r²SCAN predicts that a Zn atom (with a share of the trapped electrons; neighbours O at 1.94, 1.98 and 2.02 Å; nearest metal Zn at 2.42 Å; 2.9 Å from the defect) at an O vacancy holding one H (charge -1; as H on metal; the missing O was bonded to 3 In and 2 Zn; nearest metals In at 1.8 Å, Zn at 2.1 Å, In at 2.3 Å, In at 2.8 Å and Zn at 2.9 Å) in In-Zn-O in the amorphous phase (In:Zn at. ratio 1:2) (remark: not checked against measurements; a learned potential made the glass; it may ionize in a larger cell; metals trap two of the electrons, and in HSE06 such forms are almost never as stable as charge +1; without the cell's charged background, about 0.2 eV higher per unit of positive charge; with the core hole its sign may differ) has an initial-state Zn 1s core-level binding energy shift relative to the Zn average in the defect-free film of 0.77 eV and an initial-state ΔBE(Zn 1s) vs. the same atom without the defect of 0.79 eV.
ωB97M-V//ωB97X-D3(BJ) predicts that the gas-phase oxidative addition Ru(cod)(CO)2 + H2O → RuH(cod)(OH)(CO)2 (cod: 1,5-cyclooctadiene) (remark: this method missed its lab check on transition metals' reaction enthalpies) has a ΔH_rxn at 298 K of -36.4 kJ/mol, a ΔG_r at 1 bar and 100 °C of 21.7 kJ/mol, a ΔG_r at 1 bar and 200 °C of 37.1 kJ/mol, a ΔG_r at 1 bar and 300 °C of 52.3 kJ/mol and a ΔG_r at 1 bar and 400 °C of 67.2 kJ/mol.
r²SCAN ΔSCF predicts that the (Ba_Hf–Ba_Hf) defect complex in monoclinic HfO2 (charge 0, on the O site with 3 Hf at 2.04 to 2.14 Å, atom: O with 1 O at 1.46 Å, 2 Hf at 2.04 to 2.64 Å and 2 Ba at 2.59 to 2.65 Å, part of the defect) (remark: such values missed their lab check) has a ΔE_B(O 1s) relative to the perfect-crystal O site average of 2.41 eV, an O 1s initial-state CLS vs. site-averaged O in the defect-free host of 2.29 eV and a final-state contribution to the O 1s core-level shift relative to the average over O sites in the perfect crystal of 0.12 eV.
LDA predicts that Ga-doped polar orthorhombic Hf0.25Zr0.75O2 (Pca2₁) with Ga on 12.5% of cation sites and charge-compensating vacancies on 3.12% of O sites (σ = 0, single SQS configuration, Zr21Hf7Ga4O62) (remark: not checked against measurements; the polar phase is strongly distorted) has an ε_∞ (mean) of 5.23.
r²SCAN ΔSCF on r²SCAN+rVV10 geometries gives an O atom (in C5H7CuO2; bonded to C and Cu; one of 2 alike) of the adsorbed product of the step Cu(acac)2 → Cu(acac)* + acac* on clean Rh(111) surface (adsorbed at an areal density of 1.01/nm²) (remark: its lab check passed, but had no case like this; the product may have lower forms) an O 1s binding energy (referenced to the Fermi level, calibrated to one measured line) of 530.88 eV.
r²SCAN + one-dimensional multiphonon theory with HSE06 coupling gives Rh on Ti's site in tetragonal SrTiO3 (I4/mcm) (net spin 1 μB at charge 0 and 0 μB at charge -1) (remark: the carrier changes its orbital on the way; depends on the cell's size; may include a distortion of the host itself; from an extrapolated curve; other routes probably dominate; such values missed their lab check badly, and real capture can be far faster) a direct multiphonon hole capture cross-section at 300 K, charge state -1 of 9.6e-16 cm².
HSE06 on r²SCAN+rVV10 geometries predicts that La-doped layered hexagonal Zn0.67Mg0.33O with charge-compensating cation vacancies (La on 8.33%, vacancies on 4.17% of cation sites), layers held flat (σ = 0, single SQS configuration, Zn26Mg16La4O48) (remark: not checked against measurements) has a valence band top measured from that of the wurtzite phase, using anion alignment of 0.35 eV and a ΔE_c relative to wurtzite (anion-aligned) of 0.04 eV.
rev-vdW-DF2 predicts that BeCl2(s) (framework structure, space group I41/acd, Z = 16 per primitive cell) (remark: this method missed its lab check on differences between like compounds; melting and decomposition are ignored; this functional's sublimation energies depend on the pseudopotentials) has a log₁₀(P_sat/Pa) at 25 °C of -8.7, a log₁₀(P_sat/Pa) at 250 °C of 1.1, a log₁₀(P_sat/Pa) at 300 °C of 2.3, a log₁₀(P_sat/Pa) at 350 °C of 3.2 and a sublimation temperature T_sub at a vapour pressure of 1 mmHg of 567 K.
r²SCAN gives HfO2:(Sc,W) in the polar Pca2₁ phase, on 6.25% and 3.12% of cation sites respectively (zero stress, single Hf29Sc2WO64 SQS cell, homogeneous polarization switching with polar and spacer layers interchanged) (remark: not checked against measurements) an E_reversed − E_initial (dopants fixed in place) of 1.6 meV per formula unit and a spontaneous polarisation along c, taken as half the switched charge of 51.7 μC/cm².
r²SCAN+rVV10 predicts that a vacuum-separated Hf0.5Zr0.5O2 (101) slab containing 8 cation planes and constructed from the non-centrosymmetric orthorhombic structure (space group Pca2_1) (spontaneous polarization along c, Hf and Zr on alternating atomic planes, substitutional NH on O sites at 1 per 37 Å² of each surface) (remark: not checked against measurements; includes the effect of the field from its faces' net charge; it may have no barrier to the lower form; only metastable) has a slab excess energy over the bulk crystal and isolated NH3 and H2O at 0 K, divided by the combined area of both faces of 2.632 J m⁻², an energy with respect to the bulk monoclinic (P21/c) phase and isolated NH3 and H2O molecules at 0 K of 794.5 meV per cation and an energy relative to the most stable structure found for this film of 40 meV per cation.
harmonic transition-state theory on optB88-vdW//rev-vdW-DF2 gives the reaction AlH2(EtCp)* → AlH2* + (EtCp)* on Al-terminated Ni2Al3(10-11) (remark: the same calculation in rev-vdW-DF2 missed its lab check on barriers) a log₁₀(k_−1/s⁻¹), reverse step, per site with θ = 1 for each reacting adsorbate, T = 300 °C of 5.2 and a log10 of the reactive sticking coefficient at 300 °C of 0.0.
PBEsol on r²SCAN+rVV10 geometries gives a vacuum-separated ZrO2 (001) slab containing 6 cation planes and constructed from the non-centrosymmetric orthorhombic structure (space group Pca2_1) (polar c axis, 2 HCl adsorbed on each surface per 27 Å² cell, surfaces labeled by the as-cut polarization) (remark: not checked against measurements; the film left that phase as it relaxed, and what it became depends on the search; rough, as the bare film leaves this phase) an average adsorption energy E_ads per HCl molecule, referenced to the clean slab (negative if favourable) of -1.333 eV.
r²SCAN predicts that an O atom (bonded to 2 Ga and 1 Zn; 3.15 Å from the defect) at an O vacancy holding two H (charge 0; as two H on metals; the missing O was bonded to 2 In and 1 Ga; nearest metals Ga at 1.8 Å, In at 2.1 Å, In at 2.5 Å, Ga at 3.0 Å and Zn at 3.0 Å) in a-InGaZnO (In:Ga:Zn = 2:3:1) (remark: such values missed their lab check; a learned potential made the glass) has a ¹⁷O NMR quadrupolar coupling parameter C_Q of 5.88 MHz and a η_Q of 0.37.
HSE06 predicts that Mg-doped tetragonal (P42/nmc) Hf0.75Zr0.25O2 with Mg on 6.25% of cation sites and compensating vacancies on 3.12% of O sites (σ = 0, single SQS configuration, Hf23Zr7Mg2O62) (remark: not checked against measurements; the tetragonal cell is distorted, and is tetragonal only on average) has an ε_∞ (mean) of 4.37.
r²SCAN ΔSCF on r²SCAN+rVV10 geometries gives an F atom (in C4F6; bonded to C; F-C 1.31 Å; one of 3 alike) of reacted hexafluorobutadiene (turned into C5H3F6 (with CH3 from the slab, on Si)) on SiO2(101) (α-cristobalite, 4.9 Si–CH3 nm⁻²) (adsorbed at an areal density of 0.61/nm²) (remark: not checked against measurements; other products may be lower) a ΔBE F 1s vs. gaseous C4F6 reference averaged over 6 F atoms bonded to C of -1.06 eV, an initial-state F 1s core-level shift vs. F bonded to C in gas-phase C4F6, averaged over 6 such atoms of -0.33 eV and a screening contribution to the F 1s CLS with respect to F bonded to C in C4F6(g), averaged over 6 such reference atoms of -0.73 eV.
r²SCAN predicts that the (S_N–O_N) defect complex in cubic BN (F-43m) (charge 0, Cs symmetry, atom: the defect's O, with 3 B as neighbours) has a highest single-atom vibrational wavenumber with all other atoms frozen of 807 1/cm, an Einstein-oscillator wavenumber ν̃_E for one atom vibrating along its second-stiffest axis in an otherwise rigid lattice of 751 1/cm and a ν̃_E (softest axis, all other atoms fixed) of 500 1/cm.
r²SCAN gives the Co_i defect in 3C-SiC (+1 charge state with 2 unpaired e⁻) a shortest Co–C interatomic distance of 1.82 angstrom, a bond-stretching force constant k between Co and its nearest C neighbor of 15.5 eV/Å², a distance from Co to each of its 2nd to 4th closest C neighbours of 2.03 angstrom, a Co–C stretching force constant for the 2nd to 4th nearest C atoms of 10.1 eV/Å², a Co–Si interatomic distance (3 closest Si neighbours) of 2.23 angstrom and a Co–Si stretching force constant for the 3 nearest Si neighbors of 7.2 eV/Å².
r²SCAN gives an O atom (bonded to 3 In and 1 Zn; 3.52 Å from the defect) at an O vacancy (charge 0; the missing O was bonded to 3 In; nearest metals In at 1.6 Å, In at 2.0 Å, In at 2.1 Å, Zn at 3.6 Å and Zn at 3.6 Å) in In-Zn-O in the amorphous phase (In:Zn at. ratio 2:1) (remark: such values missed their lab check; a learned potential made the glass) a ¹⁷O NMR quadrupolar coupling parameter C_Q of 3.11 MHz and a η_Q of 0.34.
ωB97M-V/SMD//B3LYP-D4 gives the aqueous oxidation of the Ge-Ge bond of Ge(OH)3-GeH3 (a cluster model of germanium) by H2O2 with F⁻ (3 further explicit waters, etchant at 1 mol/L, its parts already together, multistep oxidation) (remark: this method missed its lab check; probably too high, as this functional overestimates saddles with a long O-O bond; ωB97M-V's barriers for Ge and SiGe are far above those from measured etch rates) a free energy of activation ΔG_act (25 °C, max. rise from reactants or any prior minimum) of 120.1 kJ/mol and a log10 of the per-bond transition state theory rate in s⁻¹ at 25 °C with 1 M preformed etchant complex of -8.3.
RPBE//rev-vdW-DF2 gives the reaction HCl* → Cl* + H* on Si-terminated PtSi(011) (axes b < a < c) precovered with 10.1 Si per nm² (1.58 nm² surface supercell) a reaction barrier measured from the adsorbed reactant of 0.15 eV, an E_a,rev (from separately adsorbed products) of 1.79 eV, a saddle-point energy with respect to the gaseous reactant of 0.15 eV and a coverage-induced shift of the transition-state energy from its clean-surface value, both relative to the gas phase of -0.05 eV.
optB86b-vdW on r²SCAN geometries gives the Re_Ti defect in hexagonal Ti3SiC2 (P6_3/mmc) (lowest-energy inequivalent site) (remark: not checked against measurements) a dissolution energy of Re with elemental bulk Re and Ti as reference states of 1.57 eV.
r²SCAN+rVV10 gives an O dangling bond (backed by two Hf) with Cl in place of the O near the interface of amorphous HfO2 on monolayer MoS2 (d_int = 1.2 Å (in a-HfO2, from interface #2)) (remark: one site in one model; shallow levels aren't counted) a stable charge state q for all Fermi levels in the gap of the MoS2 monolayer of 0.00 e.
HSE06 gives an N vacancy near the Si3N4/polar-Al0.25Ga0.75N interfaces (IF 1, metal-face (0001) Al0.25Ga0.75N against Si3N4, depth 1.4 Å in Al0.25Ga0.75N, NN: 4 Ga) (remark: one site in one model; a metastable level; this method missed its lab check) a vertical charge transition level above the Al0.25Ga0.75N VBM (charge +3 → +2) of 1.84 eV, a lattice relaxation energy following the vertical +3 → +2 transition of 1.10 eV and a ΔQ between the relaxed geometries of charge states +3 and +2 of 4.4 amu^½ Å.
rev-vdW-DF2 gives the band of the scissor of SiH2 bonded to two Si (mixed with the antisymmetric deformation of SiH3 bonded to Si; one mode per cell) at the reacting site after the step Si2H6(g) → Si2H5* + H* (at the two atoms of one dimer (bare Si and bare Si)) on clean 2×1-reconstructed Si0.5Ge0.5(001) surface (2.5 nm² supercell) (remark: the product may have lower forms) a vibrational frequency in the harmonic approximation of 875 1/cm.
ωB97M-V/SMD//B3LYP-D4 gives aqueous cleavage of the Ge-O bond in Ge(GeH3)3-OGeH3 (cluster model of germanium's native oxide) by H3PO4 (3 additional explicit water molecules, 1 M etchant, associative mechanism) (remark: this method missed its lab check; no saddle was found, so a constrained structure stands in for it) a G_rel(TS2) at 25 °C (Ge–O bond rupture, isolated reactants = 0) of 23.6 kJ/mol.
HSE06 gives interstitial O near the interface of amorphous Al2O3 on amorphous InGa3Zn2O8 (2.2 Å into the amorphous InGa3Zn2O8 from interface 1, bonded to 1 Al + 1 In + 1 Zn at charge +2, bonded to 2 Al + 1 Ga + 1 Zn at charge -2) (remark: one site in one model; includes a wider rearrangement of the stack; the defect moves or rebonds away from this site; not converged with the cell's size; this method missed its lab check) a (+2/0) charge transition level above the a-InGa3Zn2O8 VBM of 1.34 eV, a depth of the (+2/0) defect level below the conduction band edge of amorphous InGa3Zn2O8 of 1.52 eV, a (+2/0) charge transition level above the a-Al2O3 VBM of 1.09 eV and a depth of the (+2/0) defect level below the conduction band edge of amorphous Al2O3 of 4.34 eV.
PBEsol predicts that polar orthorhombic (Pca21) HfO2 with Se on 1.56% of the anion sites (stress-free, Hf32O63Se cell, uniform polarization reversal through the tetragonal structure) (remark: the same calculation in r2SCAN+rVV10 missed its lab check; the tetragonal structure is no minimum here, so the path may pass by others; real films switch at far lower fields) has an intrinsic coercive field from max. dE/dP along the path, forward switching of 15.5 MV/cm and an intrinsic coercive field for backward switching, from the steepest slope of the energy path of 15.5 MV/cm.
r²SCAN predicts that a Zn atom (bonded to 4 O; 2.89 Å from the defect) at two interstitial H from a split H2 (charge 0; as one H on metal and a hydroxyl; the metals nearest to either H are Zn at 1.7 Å, Zn at 1.7 Å, Zn at 2.3 Å, Zn at 2.4 Å and Zn at 2.6 Å) in amorphous In-Zn oxide (In:Zn = 1:5) (remark: not checked against measurements; a learned potential made the glass; with the core hole its sign may differ) has an initial-state Zn 1s core-level binding energy shift relative to the Zn average in the defect-free film of 0.19 eV and an initial-state ΔBE(Zn 1s) vs. the same atom without the defect of 0.14 eV.
ωB97M-V/SMD//B3LYP-D4 gives the aqueous-phase hydrolysis of the Ge-O linkage by H3O⁺ in the Ge(OH)-OGeOH cluster representing GeO (3 additional explicit water molecules, 1 M etchant, associative mechanism) (remark: this method missed its lab check) an E_el(INT3, adduct) − E_el(separated reactants) of -54.0 kJ/mol, an electronic energy of TS4 (Ge–O bond cleavage) relative to the separated reactants of -56.1 kJ/mol and an electronic energy of the product complex relative to the isolated reactants of -77.4 kJ/mol.
r²SCAN+rVV10//rev-vdW-DF2 predicts that the reaction ScCp2Cl* → Sc(cyclo[CCHCHCHCH])CpCl* + H* on Al/Sc-terminated Al3Sc(111) precovered with 3.4 CH3CH(CH2)CH3 per nm² (2.03 nm² cell) (remark: the same calculation in rev-vdW-DF2 missed its lab check on clean surfaces' barriers) has a reaction barrier measured from the adsorbed reactant of 1.65 eV and a saddle-point energy with respect to the gaseous reactant of 1.06 eV.
r²SCAN+rVV10 predicts that InMe3 adsorbed on Ge(111), with one Cl on each top Ge atom (not dissociated, surface concentration 0.80E14 cm-2) has a substrate deformation energy E_def,sub of 0.00 eV, an energy cost of distorting the adsorbate from its free geometry to its adsorbed geometry of 0.01 eV, an interaction energy of the strained adsorbate and surface in the distortion/interaction analysis of -0.46 eV and an adsorption energy contribution from nonlocal vdW correlation of -0.27 eV.
harmonic transition-state theory on r²SCAN+rVV10//rev-vdW-DF2 predicts that AlI3* → AlI2* + I* on Ta-precovered, Al-terminated Al3Ta(110) (17.9 Ta/nm²) (1.4 nm² surface supercell) (remark: the same calculation in rev-vdW-DF2 missed its lab check on clean surfaces' barriers; an adsorbed state may be short-lived; it may split as it lands; may be too fast, as any rise to the separated fragments isn't counted; further bonds break past the saddle) has a 200 °C forward rate constant, log10(k/s⁻¹) of 11.8, a 300 °C forward rate constant, log10(k/s⁻¹) of 11.9 and a 400 °C forward rate constant, log10(k/s⁻¹) of 12.0.